| Crystal | Space group | System | Method | Result |
|---|---|---|---|---|
| GaAl4N5 | I4/m | (110) surface, 9.1 Å film | HSE06 | surface energy 2.2 J/m² |
| 2H-NbSe2 | - | I incorporated on the Se sublattice, 1 in 16 | rVV10 | substitution energy -0.4 eV |
| SrRuAlO6 | P312 | neutral O-site vacancy, 27-atom cell | r2SCAN+D3(BJ) | cell spin magnetic moment 5 μ_B; largest on-site spin moment 0.951 μ_B |
| MgMnRh2 | P4/mmm | neutral Mn-site vacancy, 32-atom cell | PBEsol | mean outward NN displacement Δr around the defect 0.002 Å; largest displacement of a host atom 0.034 Å |
| Co2PtNi2(110) surface | I4/mmm | 5.5 Å film | PBEsol | N(E) within ~0.2 eV of E_F 1.493 states/eV per atom; spin polarization P close to the Fermi level -57.82 %; largest on-site spin moment 1.920 μ_B |
| CaMnF6 | Fm-3m | Sb incorporated on the Ca sublattice, 1 in 4 | BEEF-vdW | cell spin magnetic moment 15 μ_B; largest on-site spin moment 3.666 μ_B |
| Hf5S3Se5Te2 | P3m1 | neutral Se antisite on the S site (site 3 of 3), 45-atom cell | HSE06+D3(BJ) | N(E) within ~0.4 eV of E_F 0.145 states/eV per atom |
| ScNi7 | P-6m2 | - | optB86b-vdW | N(E) within ~0.4 eV of E_F 1.382 states/eV per atom; spin polarization P close to the Fermi level -34.14 %; largest on-site spin moment 0.380 μ_B |